Computed values

Formula	Space group	Case	Theory	Remark	Result
MgCaGe (001)	P4/nmm	-	DFT (r2SCAN)	-	E_surf 0.6 J/m^2
Ho2Ti2O7	Fd-3m	-	hybrid DFT (HSE06)	4f levels left out	calculated E_g 4.5 eV
Pd3Cu	I4/mmm	(111) surface	DFT (r2SCAN)	-	electron work function 4.9 eV
Sn4Sr4O11	P1	-	G0W0 with the Bethe-Salpeter equation (from r2SCAN)	-	lowest direct excitonic transition energy from G₀W₀ and the Bethe–Salpeter equation 2.20 eV; calculated exciton binding energy E_b accounted for in the optical band gap 0.42 eV